DFT results

formula; symmetry; case; functional; remark; result
SrMg(CO3)2; R-3; -; r²SCAN; -; heat of formation -2.33 eV per atom
Rh2MnSi; Fm-3m; (331) surface; r²SCAN+rVV10; -; surface energy σ 2.19 J/m²
Bi2FePdO6; P-1; -; PET-OMat, harmonic, on a structure that the potential relaxed and DFT didn't; -; "lowest Γ-point optical phonon frequency from a machine-learned potential (negative if imaginary) 28 1/cm; highest zone-centre mode wavenumber from an ML force field neglecting LO/TO splitting 645 1/cm; phonon ω_min over cell-doubling q (ML potential, < 0 if imaginary) -50 1/cm; frequency of the most unstable phonon mode with a machine-learned interatomic potential (negative, or 0 if all modes are stable) -50 1/cm; maximum phonon frequency (machine-learning potential) 645 1/cm"
MnBr2; R-3m, No. 166; -; r²SCAN+U+rVV10; -; V/N 26.9 Å3/atom
chalcopyrite ZnSnAs2 (103); I-42d, No. 122; -; r²SCAN+rVV10; -; surface energy σ 0.89 J/m²
RuNb2O6; P321, No. 150; -; r²SCAN; -; V/N 11.1 Å3/atom
CrTiMoO6; Cmmm, No. 65; -; r²SCAN+U; -; "volumetric mass density 5.11 g/cm³; E_hull (compound itself excluded from the hull) 11 meV/atom"
PtSnO4(CO2); P21, No. 4; -; r²SCAN+rVV10; -; calculated bandgap 0.86 eV
Zr2RuO6; P21/c; -; r²SCAN; -; "volumetric mass density 6.14 g/cm³; E_hull (compound itself excluded from the hull) 45 meV/atom; energy of cohesion 6.71 eV per atom; Fermi-level density of states 0.17 per eV per atom"
Mg3Ni3Sb2; R-3m, No. 166; -; the learned potential PET-OMATPES, at its own relaxed structure and not DFT's; -; "MLIP-relaxed volume 17.62 Å3/atom; MLFF-predicted E_form after MLFF relaxation -0.169 eV per atom; machine-learned force field energy above the hull of competing phases at MLFF-optimised geometries 205 meV/atom"
Co4RhGa8; P4/mmm, No. 123; -; r²SCAN; -; heat of formation -0.27 eV per atom
LiInSnSe4 (110); I212121, No. 24; -; r²SCAN; -; surface energy σ 0.33 J/m²
Ba3Mn2As2Te2; I4/mmm, No. 139; -; r²SCAN+rVV10; -; "volumetric mass density 5.85 g/cm³; E_hull (compound itself excluded from the hull) 65 meV/atom; energy of cohesion 4.18 eV per atom"
InIrO; P-4m2; -; r²SCAN; -; net magnetization 0.00 μB per atom
Cr2Si5O12; C2; -; r²SCAN linear response, Monte Carlo; -; T_N (linear response) 212 K
AuCrO2; R-3m, No. 166; -; r²SCAN+U+rVV10; -; V/N 11.9 Å3/atom
As9F; R3, No. 146; -; r²SCAN+rVV10; -; net magnetization 0.00 μB per atom
ZnSb2Te4; Fd-3m, No. 227; -; HSEsol; -; "volumetric mass density 6.04 g/cm³; E_hull (compound itself excluded from the hull) 107 meV/atom"
Sc16IrGa6Al9; Fm-3m, No. 225; -; r²SCAN; -; net magnetization 0.00 μB per atom
BaSrMgWO6; F-43m, No. 216; -; r²SCAN; -; net magnetization 0.00 μB per atom
Ba2Si5N8; Pmn21, No. 31; -; r²SCAN; -; V/N 12.6 Å3/atom
Na2HfGeO5; P21/c, No. 14; spin polarization neglected; r²SCAN; -; calculated smallest valence-to-conduction band separation at the same k-point 4.04 eV
Fe3O2F5; P21/c; -; r²SCAN+U; -; calculated bandgap 2.77 eV
Pb5Ti6SnO18; C2/m; -; HSE; -; calculated bandgap 2.81 eV
InSiTe3; R-3, No. 148; -; r²SCAN+rVV10; -; bulk modulus 27 GPa
Y3GaO6; Ibca, No. 73; -; r²SCAN+U; -; V/N 13.8 Å3/atom
NiPd2F6; P63/mcm, No. 193; -; r²SCAN+U; the magnetic order is undecided; "largest local moment 1.74 μB; J_s 0.00 T; magnetic energy difference ΔE = E_other − E_FM (lowest-energy other order) -5 meV per magnetic atom"
ZrNb3Fe4Sb4; P-43m, No. 215; -; r²SCAN; -; bulk modulus 154 GPa
Sc3InN4; R-3m, No. 166; -; r²SCAN; -; V/N 11.7 Å3/atom
Ca15CrMn2Bi6N6; P4/mmm, No. 123; -; r²SCAN+rVV10; -; net magnetization 0.00 μB per atom
NbVO4F2; P1; -; r²SCAN+rVV10; -; heat of formation -2.89 eV per atom
Hf5TiC5; C2/m, No. 12; -; r²SCAN; -; heat of formation -0.94 eV per atom